Simulation summary

With r²SCAN+U, we obtain for Li3Mn2Cr2O8 (P-1) a saturation magnetic polarisation J<sub>s</sub> of 0.58 T.
With r²SCAN, we obtain for Ni<sub>2</sub>Hf<sub>2</sub>Mg (#127) a modulus of elasticity in shear of 50.9 GPa, a modulus of elasticity in tension of 135 GPa, a Poisson's coefficient ν of 0.32, a D<sub>calc</sub> of 9.94 g/cc, a bulk modulus of 126 GPa and a universal elastic anisotropy index of 0.33.
Calculations on FrBe4As3 (P4/mmm) with r²SCAN yield an As 4s orbital occupancy per atom of 1.3, an As 4s-band center vs. VBM (occupied states) of -10.83 eV, an As 4p orbital occupancy per atom of 3.8 and an As 4p-band center vs. VBM (occupied states) of -3.03 eV.
With r²SCAN, we obtain for Ga<sub>3</sub>Mn<sub>4</sub>V<sub>2</sub> (#164) a net magnetization of 0.00 μ_B/atom.
With HSE06, we obtain for AgAsSe2 (R-3) a calculated smallest direct gap of 1.77 eV and a calculated band-gap energy (incl. SOC) of 1.63 eV. In the lab, AgAsSe2 (rocksalt (B1), Fm-3m) shows a band gap of 0.9 eV.
With r²SCAN+U, we obtain for VAlCsF<sub>6</sub> (#74) a b-axis hole mass m<sub>h</sub>,b of 2.5 m₀.
With r²SCAN, we obtain for Ir<sub>2</sub>O<sub>2</sub>F<sub>3</sub> (#15) an Ir–O nearest-neighbor distance of 1.95 Å and an Ir–F nearest-neighbor distance of 2.02 Å.
With r²SCAN, we obtain for Pd9PtSb2 (P4/mmm) a ⟨ε<sub>2</sub>^inter⟩ (800–2500 nm) of 61.
Calculations on Ag2HgGeSe2S2 (Fmm2) with r²SCAN+rVV10 yield a conduction-band effective mass along b of 0.061 m₀, an effective electron mass in the a direction of 0.066 m₀ and an effective mass of electrons along the crystallographic c axis of 0.10 m₀.
Calculations on Ga<sub>2</sub>Ag<sub>8</sub>Cu (#12) with r²SCAN yield an imaginary part of the interband dielectric function at 0.5 eV of 101, an imaginary part of the interband dielectric function at 0.75 eV of 50, an imaginary part of the interband dielectric function at 1 eV of 29, an imaginary part of the interband dielectric function at 1.25 eV of 19, an imaginary part of the interband dielectric function at 1.5 eV of 14 and an imaginary part of the interband dielectric function at 2 eV of 9.6.
With r²SCAN+rVV10, we obtain for C<sub>22</sub>H<sub>12</sub>Br<sub>4</sub>FeO<sub>2</sub>S<sub>16</sub> (#1) a D(E<sub>F</sub>) of 0.11 per eV per atom.
With r²SCAN+rVV10, we obtain for Y<sub>3</sub>LaSe<sub>4</sub> (#194) an imaginary part of the interband dielectric function at 3 eV of 1.6 and an imaginary part of the interband dielectric function at 5 eV of 6.2.
With r²SCAN, we obtain for Sn<sub>2</sub>PdSc<sub>6</sub> (#189) a Sn 5p orbital occupancy per atom of 3.4 and an occupied Sn 5p band center relative to the Fermi level of -2.53 eV.
Calculations on AlZnIr<sub>2</sub>Co<sub>2</sub>Zr<sub>2</sub> (#115) with r²SCAN yield a V<sub>zz</sub>(Co) of -0.56 ×10²¹ V/m², a (V<sub>xx</sub> − V<sub>yy</sub>)/V<sub>zz</sub> at the Co site of 0.21, a Co NQCC (absolute value) of 5.70 MHz, a highest nuclear quadrupole resonance frequency of cobalt of 1.22 MHz, a V<sub>zz</sub>(Zn) of -0.27 ×10²¹ V/m² and a (V<sub>xx</sub> − V<sub>yy</sub>)/V<sub>zz</sub> at the Zn site of 0.71.
With r²SCAN, we obtain for AuV<sub>6</sub>Sb (#200) a V-projected spin moment magnitude from a calculation with spin-orbit coupling of 1.34 Bohr magnetons.
With r²SCAN, we obtain for Ga<sub>8</sub>ZnAg<sub>5</sub> (#82) a volume-normalized absorption cross section of a small nanosphere in water (400–700 nm) of 8.2 μm²/μm³ and a volume-normalized absorption cross section of a small nanosphere in water (700–1350 nm) of 1.8 μm²/μm³.
With r²SCAN+rVV10, we obtain for CaMgSn2Se4 (P2/m) a V<sub>zz</sub>(Ca) of 0.50 ×10²¹ V/m², a (V<sub>xx</sub> − V<sub>yy</sub>)/V<sub>zz</sub> at the Ca site of 0.67, a Ca NQCC (absolute value) of 0.498 MHz, a highest nuclear quadrupole resonance frequency of calcium of 0.102 MHz, a V<sub>zz</sub>(Mg) of 0.106 ×10²¹ V/m² and a (V<sub>xx</sub> − V<sub>yy</sub>)/V<sub>zz</sub> at the Mg site of 0.87.
With HSE06, we obtain for europium hydride bromide (#129) a calculated band gap of 2.48 eV.
With r²SCAN+rVV10, we obtain for CsLiCeTe3 (P21/m) a Cs 5p orbital occupancy per atom of 6.0, a Cs 5p-band center vs. VBM (occupied states) of -8.01 eV, a Ce 5d orbital occupancy per atom of 2.2, a Ce 4f orbital occupancy per atom of 1.0, a Ce 4f-band center vs. VBM (occupied states) of -0.50 eV and a Te 5s orbital occupancy per atom of 1.7.
With HSE06, we obtain for KNd2NbO6 (#12) (remark: 4f levels left out) a calculated band gap of 5.14 eV.
Calculations on C<sub>2</sub>H<sub>6</sub>N<sub>2</sub>S (#2) with r²SCAN+rVV10 shifted to the HSE06 gap yield a refractive index at 589 nm for light polarized at 29° to b of 1.71, a refractive index n at 33° from [100] (λ = 589 nm) of 1.78 and an index of refraction at 589 nm for light polarized 18° from the c-axis of 1.89.
With HSE06, we obtain for TaMn<sub>6</sub>O<sub>12</sub> (#148) a calculated energy gap for one spin direction of 5.14 eV.
Calculations on Co<sub>2</sub>Tb<sub>2</sub>I (#194) with r²SCAN yield a Tb 5d orbital occupancy per atom of 2.2, an occupied Tb 5d band center relative to the Fermi level of -2.59 eV, a Co 3d orbital occupancy per atom of 7.8, an occupied Co 3d band center relative to the Fermi level of -2.69 eV, an I 5p orbital occupancy per atom of 5.3 and an occupied I 5p band center relative to the Fermi level of -5.35 eV.
Calculations on Ce2RuRh3P4 (P-4m2) with r²SCAN yield an atomic volume of 16.4 Å³/atom.